r2SCAN run on Sr2Cu5Ge3 (space group Ibam) finished: interband ε2 at 0.5 eV = 101, interband ε2 at 0.75 eV = 55, interband ε2 at 1 eV = 37, interband ε2 at 1.25 eV = 24, interband ε2 at 1.5 eV = 19, interband ε2 at 2 eV = 12